Calculated properties

## amorphous InGaZnO_x (In/Ga/Zn molar ratio 1/1/4), H atom (neighbours Ga at 1.84 Å (which has 3 O), Ga at 1.87 Å (3 O), Zn at 2.01 Å (4 O); nearest O at 2.80 and 2.80 Å) at an O vacancy holding one H (charge +1; as H on metal; the missing O was bonded to 2 Ga and 1 Zn; nearest metals Zn at 1.9 Å, Ga at 1.9 Å, Ga at 1.9 Å, Ga at 3.2 Å and Ga at 3.4 Å)
LAK on r²SCAN geometries results
remark: such values missed their lab check, which had only other elements; a learned potential made the glass
quadrupole coupling C_Q of ²H: -0.037 MHz
field-gradient asymmetry η: 0.80

## amorphous InGaZnO_x (In/Ga/Zn molar ratio 2/1/2), H atom (of a hydroxyl; nearest O at 0.995 and 1.67 Å; its O has Zn at 2.10 Å (which has 4 O), In at 2.19 Å (6 O), In at 2.19 Å (5 O)) at interstitial H (charge -1; as a hydroxyl; nearest metals In at 2.6 Å, Zn at 2.7 Å, In at 2.7 Å, In at 2.7 Å and In at 2.8 Å)
HSE06 on r²SCAN geometries results
remark: such values missed their lab check, which had only other elements; a learned potential made the glass; it may ionize in a larger cell; metals trap two of the electrons, and in HSE06 such forms are almost never as stable as charge +1; includes a lasting rearrangement of the glass
quadrupole coupling C_Q of ²H: 0.201 MHz
field-gradient asymmetry η: 0.07

## InGaZnO4 (amorphous), H atom (neighbours Ga at 1.60 Å (which has 3 O), Ga at 2.12 Å (4 O); nearest O at 2.47 and 2.63 Å) at an O vacancy holding one H (charge -1; as H on metal; the missing O was bonded to 2 In and 1 Ga; nearest metals Ga at 2.1 Å, Ga at 2.3 Å, In at 2.6 Å, In at 2.8 Å and In at 3.5 Å)
r²SCAN results
remark: such values missed their lab check, which had only other elements; a learned potential made the glass; it may ionize in a larger cell; metals trap two of the electrons, and in HSE06 such forms are almost never as stable as charge +1
quadrupole coupling C_Q of ²H: 0.073 MHz
field-gradient asymmetry η: 0.08

## In-Zn-O in the amorphous phase (In:Zn at. ratio 2:1), H atom (of a hydroxyl; nearest O at 0.981 and 2.05 Å; its O has Zn at 2.04 Å (which has 4 O), In at 2.21 Å (6 O), In at 2.27 Å (5 O)) at interstitial H (charge +1; as a hydroxyl; nearest metals Zn at 2.4 Å, Zn at 2.5 Å, In at 2.6 Å, In at 2.7 Å and In at 2.9 Å)
r²SCAN results
remark: such values missed their lab check, which had only other elements; a learned potential made the glass
quadrupole coupling C_Q of ²H: 0.249 MHz
field-gradient asymmetry η: 0.02

## amorphous InGaZnO_x (In/Ga/Zn molar ratio 1/3/6), H atom (of a hydroxyl; nearest O at 0.969 and 2.17 Å; its O has Ga at 1.89 Å (which has 4 O), Zn at 2.00 Å (4 O)) at interstitial H (charge +1; as a hydroxyl; nearest metals Ga at 2.4 Å, Zn at 2.4 Å, Ga at 2.6 Å, In at 2.9 Å and Ga at 3.1 Å)
r²SCAN results
remark: such values missed their lab check, which had only other elements; a learned potential made the glass
quadrupole coupling C_Q of ²H: 0.283 MHz
field-gradient asymmetry η: 0.06

## amorphous InGaZnO_x (In/Ga/Zn molar ratio 4/2/3), H atom (neighbours In at 1.87 Å (which has 5 O), In at 2.08 Å (4 O), Zn at 2.17 Å (4 O); nearest O at 2.56 and 2.69 Å) at an O vacancy holding two H (charge 0; as two H on metals; the missing O was bonded to 3 In; nearest metals In at 1.9 Å, In at 2.2 Å, In at 2.3 Å, Zn at 2.9 Å and Zn at 3.2 Å)
HSE06 on r²SCAN geometries results
remark: such values missed their lab check, which had only other elements; a learned potential made the glass
quadrupole coupling C_Q of ²H: 0.044 MHz
field-gradient asymmetry η: 0.66

## In-Ga-O in the amorphous phase (In:Ga at. ratio 1:5), H atom (neighbours Ga at 1.57 Å (which has 4 O); nearest O at 2.74 and 2.82 Å) at an O vacancy holding one H (charge -1; as H on metal; the missing O was bonded to 1 In and 2 Ga; nearest metals Ga at 1.9 Å, In at 2.0 Å, Ga at 2.4 Å, Ga at 3.4 Å and Ga at 3.6 Å)
LAK on r²SCAN geometries results
remark: such values missed their lab check, which had only other elements; a learned potential made the glass; metals trap two of the electrons, and in HSE06 such forms are almost never as stable as charge +1
quadrupole coupling C_Q of ²H: 0.075 MHz
field-gradient asymmetry η: 0.06

## amorphous In-Ga-Zn oxide (In:Ga:Zn = 3:1:2), H atom (of a hydroxyl; nearest O at 0.971 and 2.10 Å; its O has Zn at 2.00 Å (which has 4 O), In at 2.21 Å (5 O), In at 2.27 Å (6 O)) at interstitial H (charge +1; as a hydroxyl; nearest metals Zn at 2.2 Å, Ga at 2.5 Å, In at 2.6 Å, In at 2.9 Å and In at 2.9 Å)
LAK on r²SCAN geometries results
remark: such values missed their lab check, which had only other elements; a learned potential made the glass
quadrupole coupling C_Q of ²H: 0.279 MHz
field-gradient asymmetry η: 0.03

## amorphous In-Ga oxide (In:Ga = 3:1), H atom (of a hydroxyl; nearest O at 0.972 and 2.16 Å; its O has Ga at 1.90 Å (which has 3 O), In at 2.09 Å (6 O)) at interstitial H (charge -1; as a hydroxyl; nearest metals Ga at 2.5 Å, In at 2.6 Å, In at 2.9 Å, Ga at 3.0 Å and In at 3.1 Å)
LAK on r²SCAN geometries results
remark: such values missed their lab check, which had only other elements; a learned potential made the glass; metals trap two of the electrons, and in HSE06 such forms are almost never as stable as charge +1
quadrupole coupling C_Q of ²H: 0.277 MHz
field-gradient asymmetry η: 0.06

## amorphous InGaZnO_x (In/Ga/Zn molar ratio 5/1/3), H atom (neighbours Zn at 1.68 Å (which has 4 O), In at 1.74 Å (4 O); nearest O at 2.44 and 2.45 Å) at interstitial H (charge -1; as H on metal; nearest metals Zn at 1.7 Å, In at 1.7 Å, Zn at 2.5 Å, In at 3.1 Å and In at 3.3 Å)
r²SCAN results
remark: such values missed their lab check, which had only other elements; a learned potential made the glass; usually not the lowest form at this charge
quadrupole coupling C_Q of ²H: 0.096 MHz
field-gradient asymmetry η: 0.05

## In-Zn-O in the amorphous phase (In:Zn at. ratio 1:3), H atom (of a hydroxyl; nearest O at 0.976 and 1.77 Å; its O has Zn at 2.09 Å (which has 4 O), In at 2.24 Å (6 O), In at 2.26 Å (6 O)) at interstitial H (charge -1; as a hydroxyl; nearest metals Zn at 2.2 Å, Zn at 2.3 Å, In at 2.5 Å, In at 2.6 Å and In at 2.6 Å)
r²SCAN results
remark: such values missed their lab check, which had only other elements; a learned potential made the glass; it may ionize in a larger cell; metals trap two of the electrons, and in HSE06 such forms are almost never as stable as charge +1; includes a lasting rearrangement of the glass
quadrupole coupling C_Q of ²H: 0.249 MHz
field-gradient asymmetry η: 0.03

## Ga-Zn-O in the amorphous phase (Ga:Zn at. ratio 5:1), H atom (neighbours Ga at 1.69 Å (which has 3 O), Ga at 1.73 Å (4 O); nearest O at 2.50 and 2.56 Å) at an O vacancy holding two H (charge 0; as two H on metals; the missing O was bonded to 3 Ga; nearest metals Ga at 1.6 Å, Ga at 2.0 Å, Ga at 2.1 Å, Ga at 3.5 Å and Ga at 3.5 Å)
r²SCAN results
remark: such values missed their lab check, which had only other elements; a learned potential made the glass
quadrupole coupling C_Q of ²H: 0.068 MHz
field-gradient asymmetry η: 0.27

## amorphous In-Ga-Zn oxide (In:Ga:Zn = 1:1:2), H atom (neighbours Zn at 1.70 Å (which has 3 O), In at 1.85 Å (5 O); nearest O at 2.60 and 2.61 Å; H at 2.23 Å) at an O vacancy holding two H (charge 0; as two H on metals; the missing O was bonded to 2 In and 2 Zn; nearest metals Zn at 2.1 Å, Zn at 2.2 Å, In at 2.2 Å, In at 2.5 Å and Zn at 3.5 Å)
r²SCAN results
remark: such values missed their lab check, which had only other elements; a learned potential made the glass
quadrupole coupling C_Q of ²H: 0.068 MHz
field-gradient asymmetry η: 0.18

## amorphous InGaZnO_x (In/Ga/Zn molar ratio 2/3/1), H atom (of a hydroxyl; nearest O at 1.003 and 1.65 Å; its O has Ga at 1.90 Å (which has 4 O), Ga at 1.98 Å (3 O)) at interstitial H (charge -1; as a hydroxyl; nearest metals Ga at 2.5 Å, Ga at 2.7 Å, In at 2.8 Å, In at 3.0 Å and Ga at 3.2 Å)
r²SCAN results
remark: such values missed their lab check, which had only other elements; a learned potential made the glass; it may ionize in a larger cell; metals trap two of the electrons, and in HSE06 such forms are almost never as stable as charge +1
quadrupole coupling C_Q of ²H: 0.192 MHz
field-gradient asymmetry η: 0.07

## amorphous InGaZnO_x (In/Ga/Zn molar ratio 1/3/2), H atom (of a hydroxyl; nearest O at 1.046 and 1.43 Å; its O has Ga at 1.86 Å (which has 4 O), Ga at 1.87 Å (4 O)) at interstitial H (charge -1; as a hydroxyl; nearest metals Ga at 2.4 Å, Ga at 2.4 Å, In at 2.6 Å, In at 2.6 Å and Ga at 3.0 Å)
r²SCAN results
remark: such values missed their lab check, which had only other elements; a learned potential made the glass; it may ionize in a larger cell; metals trap two of the electrons, and in HSE06 such forms are almost never as stable as charge +1
quadrupole coupling C_Q of ²H: 0.106 MHz
field-gradient asymmetry η: 0.12

## In2O3 (amorphous), H atom (of a hydroxyl; nearest O at 0.976 and 2.17 Å; its O has In at 2.17 Å (which has 6 O), In at 2.37 Å (6 O), In at 2.45 Å (5 O)) at an O vacancy holding two H (charge +2; as one H on metal and a hydroxyl; the missing O was bonded to 4 In; nearest metals In at 2.0 Å, In at 2.3 Å, In at 2.4 Å, In at 3.0 Å and In at 3.7 Å)
HSE06 on r²SCAN geometries results
remark: such values missed their lab check, which had only other elements; a learned potential made the glass
quadrupole coupling C_Q of ²H: 0.267 MHz
field-gradient asymmetry η: 0.05